Simulation summary

A free-standing (111) nanofilm (thickness 0.62 nm) of Ni1 Si2 (space group Fm-3m, no. 225) (6 atomic layers, both faces Si-terminated and cut 0.78 Å above the next Ni layer, with 8 N atoms/nm² adsorbed in an ordered layer on the top face, 300 K, current along [1-21]) was studied in r²SCAN (remark: not checked against measurements; the adsorbed layer is unstable against desorbing as molecules), where its ballistic conductance normalised to width equals 4.28 G₀/nm, its area-specific ballistic conductance G_bal/A equals 0.533 ×10¹⁵ S/m², its ballistic conductance per unit area relative to bulk equals 0.933 and its conductivity ratio σ/σ_bulk assuming equal, constant relaxation times equals 0.756. A free-standing 0.72 nm thick (110) film of Al3Sc (space group Pm-3m) (5 atomic layers, both faces Al-terminated, with 4.2 F atoms/nm² adsorbed in an ordered layer on the top face, 300 K, current along [1-10]) was studied in r²SCAN (remark: not checked against measurements), where its ballistic conductance per width G/W at -0.2 eV relative to the Fermi level equals 5.78 G₀/nm, its ballistic conductance per width G/W at -0.1 eV relative to the Fermi level equals 5.70 G₀/nm, its ballistic conductance per width G/W at +0.1 eV relative to the Fermi level equals 4.67 G₀/nm and its ballistic conductance per width G/W at +0.2 eV relative to the Fermi level equals 3.85 G₀/nm. A free-standing (110) nanofilm (thickness 0.23 nm) of Ta (space group Im-3m, no. 229) (1 atomic layer, 300 K, current along [1-1-1]) was studied in r²SCAN (remark: not checked against measurements), where its ballistic conductance normalised to width equals 6.92 G₀/nm, its area-specific ballistic conductance G_bal/A equals 2.29 ×10¹⁵ S/m², its ballistic conductance per unit area relative to bulk equals 1.34 and its conductivity ratio σ/σ_bulk assuming equal, constant relaxation times equals 1.41. A free-standing 0.78 nm thick (001) film of MoSi2 (space group I4/mmm) (6 atomic layers, both faces Si-terminated and cut 1.29 Å above the next Mo layer, with 9.7 F atoms/nm² adsorbed in an ordered layer on the top face, 300 K, current along [010]) was studied in RPBE on rescaled r2SCAN geometries (remark: not checked against measurements), where its ballistic conductance normalised to width equals 5.76 G₀/nm, its area-specific ballistic conductance G_bal/A equals 0.566 ×10¹⁵ S/m², its ballistic conductance per unit area relative to bulk equals 5.08 and its conductivity ratio σ/σ_bulk assuming equal, constant relaxation times equals 3.35. A free-standing (110) nanofilm (thickness 0.63 nm) of Al1 Rh1 (space group Pm-3m, no. 221) (3 atomic layers, with 8 O atoms/nm² adsorbed in an ordered layer on the top face, 300 K, current along [1-10]) was studied in PBEsol on rescaled r2SCAN geometries (remark: not checked against measurements), where its ballistic conductance normalised to width equals 3.10 G₀/nm, its area-specific ballistic conductance G_bal/A equals 0.381 ×10¹⁵ S/m², its ballistic conductance per unit area relative to bulk equals 0.901, its conductivity ratio σ/σ_bulk assuming equal, constant relaxation times equals 0.305 and its G_bal/G_bal,clean along the same crystal direction equals 0.567. A free-standing 1.98 nm thick (111) film of TiSi2 (space group Fddd) (with a the shortest axis and c the longest, 32 atomic layers, both faces Si-terminated and cut 0.28 Å above the next Si layer, 300 K, current along [1-10]) was studied in PBEsol on rescaled r2SCAN geometries (remark: not checked against measurements; partly reconstructed from the ideal cut), where its ballistic conductance per width G/W at -0.2 eV relative to the Fermi level equals 12.8 G₀/nm, its ballistic conductance per width G/W at -0.1 eV relative to the Fermi level equals 12.4 G₀/nm, its ballistic conductance per width G/W at +0.1 eV relative to the Fermi level equals 9.91 G₀/nm and its ballistic conductance per width G/W at +0.2 eV relative to the Fermi level equals 8.69 G₀/nm. A free-standing (110) nanofilm (thickness 1.09 nm) of Ir (space group Fm-3m, no. 225) (8 atomic layers, with 9.5 O atoms/nm² adsorbed in an ordered layer on the top face, 300 K, current along [1-10]) was studied in PBEsol + non-self-consistent spin-orbit coupling on rescaled r2SCAN geometries (remark: not checked against measurements), where its ballistic conductance normalised to width equals 18.4 G₀/nm, its area-specific ballistic conductance G_bal/A equals 1.32 ×10¹⁵ S/m², its ballistic conductance per unit area relative to bulk equals 0.678 and its conductivity ratio σ/σ_bulk assuming equal, constant relaxation times equals 0.392. Within PBEsol + non-self-consistent spin-orbit coupling, a free-standing (110) nanofilm (thickness 3.05 nm) of Pt (space group Fm-3m, no. 225) (22 atomic layers, 300 K, current along [001]) (remark: not checked against measurements) is found to have a ballistic conductance normalised to width of 41.1 G₀/nm, an area-specific ballistic conductance G_bal/A of 1.05 ×10¹⁵ S/m², a ballistic conductance per unit area relative to bulk of 0.594 and a conductivity ratio σ/σ_bulk assuming equal, constant relaxation times of 0.336. A free-standing 0.7 nm thick (10-10) film of Ru (space group P63/mmc) (6 atomic layers, both faces Ru-terminated and cut 0.78 Å above the next layer, with 8.7 Cl atoms/nm² adsorbed in an ordered layer on the top face, 300 K, current along [0001]) was studied in RPBE on rescaled r2SCAN geometries (remark: not checked against measurements; functionals differ widely on its moments; the adsorbed atoms are so close that they probably repel and overlap), where its ballistic conductance normalised to width equals 8.98 G₀/nm, its area-specific ballistic conductance G_bal/A equals 0.979 ×10¹⁵ S/m², its ballistic conductance per unit area relative to bulk equals 0.594, its conductivity ratio σ/σ_bulk assuming equal, constant relaxation times equals 0.276, its percentage of ballistic conductance carried by majority-spin electrons equals 51 % and its G_bal/G_bal,clean along the same crystal direction equals 0.736. Within PBEsol + non-self-consistent spin-orbit coupling on rescaled r2SCAN geometries, a free-standing 0.65 nm thick (11-20) film of MoP (space group P-6m2) (4 atomic layers, 300 K, current along [0001]) (remark: not checked against measurements) is found to have a ballistic conductance per width G/W at -0.2 eV relative to the Fermi level of 6.90 G₀/nm, a ballistic conductance per width G/W at -0.1 eV relative to the Fermi level of 5.96 G₀/nm, a ballistic conductance per width G/W at +0.1 eV relative to the Fermi level of 5.37 G₀/nm and a ballistic conductance per width G/W at +0.2 eV relative to the Fermi level of 5.39 G₀/nm. Within PBEsol on rescaled r2SCAN geometries, a free-standing (010) nanofilm (thickness 1.84 nm) of Ni1 Si1 (space group Pnma, no. 62) (11 atomic layers, 300 K, current along [001]) (remark: not checked against measurements) is found to have a ballistic conductance per width G/W at -0.2 eV relative to the Fermi level of 10.1 G₀/nm, a ballistic conductance per width G/W at -0.1 eV relative to the Fermi level of 10.4 G₀/nm, a ballistic conductance per width G/W at +0.1 eV relative to the Fermi level of 10.1 G₀/nm and a ballistic conductance per width G/W at +0.2 eV relative to the Fermi level of 10.1 G₀/nm. A free-standing (100) nanofilm (thickness 0.76 nm) of Rh (space group Fm-3m, no. 225) (4 atomic layers, 300 K, current along [001]) was studied in PBEsol + non-self-consistent spin-orbit coupling on rescaled r2SCAN geometries (remark: not checked against measurements; functionals differ widely on its moments), where its ballistic conductance per width G/W at -0.2 eV relative to the Fermi level equals 20.2 G₀/nm, its ballistic conductance per width G/W at -0.1 eV relative to the Fermi level equals 22.2 G₀/nm, its ballistic conductance per width G/W at +0.1 eV relative to the Fermi level equals 18.8 G₀/nm and its ballistic conductance per width G/W at +0.2 eV relative to the Fermi level equals 15.4 G₀/nm. Within PBEsol on rescaled r2SCAN geometries, a free-standing (110) nanofilm (thickness 0.68 nm) of Si2 W1 (space group I4/mmm, no. 139) (3 atomic layers, with 5.6 F atoms/nm² adsorbed in an ordered layer on the top face, 300 K, current along [1-10]) (remark: not checked against measurements) is found to have a ballistic conductance normalised to width of 5.28 G₀/nm, an area-specific ballistic conductance G_bal/A of 0.601 ×10¹⁵ S/m², a ballistic conductance per unit area relative to bulk of 4.37, a conductivity ratio σ/σ_bulk assuming equal, constant relaxation times of 2.22, a percentage of ballistic conductance carried by majority-spin electrons of 50 % and a G_bal/G_bal,clean along the same crystal direction of 0.720. Within PBEsol + non-self-consistent spin-orbit coupling on rescaled r2SCAN geometries, a free-standing 3.06 nm thick (110) film of Au (space group Fm-3m) (21 atomic layers, 300 K, current along [1-10]) (remark: not checked against measurements) is found to have a ballistic conductance per width G/W at -0.2 eV relative to the Fermi level of 34.6 G₀/nm, a ballistic conductance per width G/W at -0.1 eV relative to the Fermi level of 34.8 G₀/nm, a ballistic conductance per width G/W at +0.1 eV relative to the Fermi level of 36.2 G₀/nm and a ballistic conductance per width G/W at +0.2 eV relative to the Fermi level of 36.2 G₀/nm. A free-standing (0001) nanofilm (thickness 0.72 nm) of N1 Ta1 (space group P-6m2, no. 187) (5 atomic layers, both faces Ta-terminated, 300 K, current along [11-20]) was studied in PBEsol on rescaled r2SCAN geometries (remark: not checked against measurements; functionals differ widely on its moments), where its ballistic conductance normalised to width equals 8.23 G₀/nm, its area-specific ballistic conductance G_bal/A equals 0.888 ×10¹⁵ S/m², its ballistic conductance per unit area relative to bulk equals 19.1 and its conductivity ratio σ/σ_bulk assuming equal, constant relaxation times equals 18.0. Within PBEsol on rescaled r2SCAN geometries, a free-standing 0.37 nm thick (101) film of Mo2N (space group I41/amd) (6 atomic layers, both faces Mo-terminated and cut 0.94 Å above the next Mo/N layer, 300 K, current along [010]) (remark: not checked against measurements) is found to have a ballistic conductance normalised to width of 3.13 G₀/nm, an area-specific ballistic conductance G_bal/A of 0.651 ×10¹⁵ S/m², a ballistic conductance per unit area relative to bulk of 0.683, a conductivity ratio σ/σ_bulk assuming equal, constant relaxation times of 0.357 and a percentage of ballistic conductance carried by majority-spin electrons of 43 %. Within PBEsol + non-self-consistent spin-orbit coupling on rescaled r2SCAN geometries, a free-standing 0.42 nm thick (110) film of IrAl (space group Pm-3m) (2 atomic layers, 300 K, current along [001]) (remark: not checked against measurements) is found to have a ballistic conductance per width G/W at -0.2 eV relative to the Fermi level of 5.29 G₀/nm, a ballistic conductance per width G/W at -0.1 eV relative to the Fermi level of 5.75 G₀/nm, a ballistic conductance per width G/W at +0.1 eV relative to the Fermi level of 4.94 G₀/nm and a ballistic conductance per width G/W at +0.2 eV relative to the Fermi level of 4.81 G₀/nm. Within RPBE on rescaled r2SCAN geometries, a free-standing 1.1 nm thick (100) film of Mo (space group Im-3m) (7 atomic layers, with 10.1 Cl atoms/nm² adsorbed in an ordered layer on the top face, 300 K, current along [011]) (remark: not checked against measurements; the adsorbed atoms are so close that they probably repel and overlap) is found to have a ballistic conductance per width G/W at -0.2 eV relative to the Fermi level of 12.1 G₀/nm, a ballistic conductance per width G/W at -0.1 eV relative to the Fermi level of 12.0 G₀/nm, a ballistic conductance per width G/W at +0.1 eV relative to the Fermi level of 11.9 G₀/nm and a ballistic conductance per width G/W at +0.2 eV relative to the Fermi level of 12.3 G₀/nm. Within RPBE on rescaled r2SCAN geometries, a free-standing (110) nanofilm (thickness 0.99 nm) of Al2 Cu1 (space group I4/mcm, no. 140) (9 atomic layers, both faces Al-terminated and cut 1.35 Å above the next Al layer, 300 K, current along [1-1-1]) (remark: not checked against measurements) is found to have a ballistic conductance per width G/W at -0.2 eV relative to the Fermi level of 13.2 G₀/nm, a ballistic conductance per width G/W at -0.1 eV relative to the Fermi level of 12.4 G₀/nm, a ballistic conductance per width G/W at +0.1 eV relative to the Fermi level of 12.7 G₀/nm and a ballistic conductance per width G/W at +0.2 eV relative to the Fermi level of 10.8 G₀/nm. Within r²SCAN, a free-standing (111) nanofilm (thickness 0.61 nm) of Co1 Si2 (space group Fm-3m, no. 225) (6 atomic layers, both faces Si-terminated and cut 0.77 Å above the next Co layer, with 8.2 O atoms/nm² adsorbed in an ordered layer on the top face, 300 K, current along [1-21]) (remark: not checked against measurements) is found to have a ballistic conductance normalised to width of 6.95 G₀/nm, an area-specific ballistic conductance G_bal/A of 0.878 ×10¹⁵ S/m², a ballistic conductance per unit area relative to bulk of 1.08, a conductivity ratio σ/σ_bulk assuming equal, constant relaxation times of 0.692 and a G_bal/G_bal,clean along the same crystal direction of 0.847. Within RPBE on rescaled r2SCAN geometries, a free-standing 1.29 nm thick (100) film of NiAl (space group Pm-3m) (9 atomic layers, both faces Al-terminated, with 6.1 Cl atoms/nm² adsorbed in an ordered layer on the top face, 300 K, current along [010]) (remark: not checked against measurements) is found to have a ballistic conductance normalised to width of 14.9 G₀/nm, an area-specific ballistic conductance G_bal/A of 0.881 ×10¹⁵ S/m², a ballistic conductance per unit area relative to bulk of 0.912, a conductivity ratio σ/σ_bulk assuming equal, constant relaxation times of 0.793 and a G_bal/G_bal,clean along the same crystal direction of 0.921. Within PBEsol on rescaled r2SCAN geometries, a free-standing (110) nanofilm (thickness 2.96 nm) of Al (space group Fm-3m, no. 225) (21 atomic layers, 300 K, current along [001]) (remark: not checked against measurements) is found to have a ballistic conductance per width G/W at -0.2 eV relative to the Fermi level of 47.2 G₀/nm, a ballistic conductance per width G/W at -0.1 eV relative to the Fermi level of 49.2 G₀/nm, a ballistic conductance per width G/W at +0.1 eV relative to the Fermi level of 47.3 G₀/nm and a ballistic conductance per width G/W at +0.2 eV relative to the Fermi level of 47.1 G₀/nm. A free-standing (100) nanofilm (thickness 0.44 nm) of Co1 Si1 (space group P213, no. 198) (8 atomic layers, both faces Co/Si-terminated and cut 0.87 Å above the next Co/Si layer, 300 K, current along the more conductive in-plane <100> axis) was studied in RPBE on rescaled r2SCAN geometries (remark: not checked against measurements; the relaxation wasn't fully converged; functionals differ widely on its moments; a lower magnetic state may have been missed), where its ballistic conductance per width G/W at -0.2 eV relative to the Fermi level equals 2.38 G₀/nm, its ballistic conductance per width G/W at -0.1 eV relative to the Fermi level equals 1.77 G₀/nm, its ballistic conductance per width G/W at +0.1 eV relative to the Fermi level equals 1.99 G₀/nm and its ballistic conductance per width G/W at +0.2 eV relative to the Fermi level equals 2.62 G₀/nm. A free-standing (110) nanofilm (thickness 0.67 nm) of W (space group Im-3m, no. 229) (3 atomic layers, with 7 N atoms/nm² adsorbed in an ordered layer on the top face, 300 K, current along [1-1-1]) was studied in RPBE on rescaled r2SCAN geometries (remark: not checked against measurements), where its ballistic conductance normalised to width equals 7.99 G₀/nm, its area-specific ballistic conductance G_bal/A equals 0.912 ×10¹⁵ S/m², its ballistic conductance per unit area relative to bulk equals 1.06, its conductivity ratio σ/σ_bulk assuming equal, constant relaxation times equals 0.653 and its G_bal/G_bal,clean along the same crystal direction equals 0.661. Within PBEsol, a free-standing (100) nanofilm (thickness 1.84 nm) of Al1 Co1 (space group Pm-3m, no. 221) (13 atomic layers, both faces Al-terminated, 300 K, current along [010]) (remark: not checked against measurements) is found to have a ballistic conductance per width G/W at -0.2 eV relative to the Fermi level of 11.9 G₀/nm, a ballistic conductance per width G/W at -0.1 eV relative to the Fermi level of 12.3 G₀/nm, a ballistic conductance per width G/W at +0.1 eV relative to the Fermi level of 15.6 G₀/nm and a ballistic conductance per width G/W at +0.2 eV relative to the Fermi level of 19.6 G₀/nm. A free-standing 0.72 nm thick (100) film of Cu (space group Fm-3m) (4 atomic layers, with 7.8 F atoms/nm² adsorbed in an ordered layer on the top face, 300 K, current along [011]) was studied in PBEsol on rescaled r2SCAN geometries (remark: not checked against measurements), where its ballistic conductance normalised to width equals 5.82 G₀/nm, its area-specific ballistic conductance G_bal/A equals 0.633 ×10¹⁵ S/m², its ballistic conductance per unit area relative to bulk equals 0.535, its conductivity ratio σ/σ_bulk assuming equal, constant relaxation times equals 0.368 and its G_bal/G_bal,clean along the same crystal direction equals 0.513. A free-standing (110) nanofilm (thickness 0.21 nm) of Al1 Ru1 (space group Pm-3m, no. 221) (1 atomic layer, 300 K, current along [001]) was studied in r²SCAN (remark: not checked against measurements; magnetic here, unlike the bulk, perhaps spuriously), where its ballistic conductance normalised to width equals 3.35 G₀/nm, its area-specific ballistic conductance G_bal/A equals 1.23 ×10¹⁵ S/m², its ballistic conductance per unit area relative to bulk equals 0.971, its conductivity ratio σ/σ_bulk assuming equal, constant relaxation times equals 0.838 and its percentage of ballistic conductance carried by majority-spin electrons equals 34 %. Within r²SCAN, a free-standing (10-10) nanofilm (thickness 0.37 nm) of Nb1 Si2 (space group P6222, no. 180) (5 atomic layers, both faces Si-terminated and cut 0.66 Å above the next Si layer, 300 K, current along [1-210]) (remark: not checked against measurements) is found to have a ballistic conductance per width G/W at -0.2 eV relative to the Fermi level of 2.68 G₀/nm, a ballistic conductance per width G/W at -0.1 eV relative to the Fermi level of 2.27 G₀/nm, a ballistic conductance per width G/W at +0.1 eV relative to the Fermi level of 3.35 G₀/nm and a ballistic conductance per width G/W at +0.2 eV relative to the Fermi level of 3.36 G₀/nm. Within PBEsol, a free-standing 0.64 nm thick (10-10) film of Co (space group P63/mmc) (6 atomic layers, both faces Co-terminated and cut 0.71 Å above the next layer, 300 K, current along [1-210]) (remark: not checked against measurements) is found to have a ballistic conductance normalised to width of 10.2 G₀/nm, an area-specific ballistic conductance G_bal/A of 1.24 ×10¹⁵ S/m², a ballistic conductance per unit area relative to bulk of 1.11, a conductivity ratio σ/σ_bulk assuming equal, constant relaxation times of 1.23 and a percentage of ballistic conductance carried by majority-spin electrons of 45 %. Within RPBE on rescaled r2SCAN geometries, a free-standing 1.9 nm thick (100) film of RuSi (space group Pm-3m) (13 atomic layers, both faces Si-terminated, 300 K, current along [010]) (remark: not checked against measurements) is found to have a ballistic conductance normalised to width of 16.2 G₀/nm, an area-specific ballistic conductance G_bal/A of 0.656 ×10¹⁵ S/m², a ballistic conductance per unit area relative to bulk of 1.48 and a conductivity ratio σ/σ_bulk assuming equal, constant relaxation times of 0.802. A free-standing (111) nanofilm (thickness 0.56 nm) of Al1 Pt1 (space group P213, no. 198) (8 atomic layers, unlike faces with the top one Pt-terminated and cut 0.87 Å above the next Al layer, 300 K, current along [1-21]) was studied in PBEsol on rescaled r2SCAN geometries (remark: not checked against measurements), where its ballistic conductance normalised to width equals 3.26 G₀/nm, its area-specific ballistic conductance G_bal/A equals 0.449 ×10¹⁵ S/m², its ballistic conductance per unit area relative to bulk equals 2.17 and its conductivity ratio σ/σ_bulk assuming equal, constant relaxation times equals 1.67.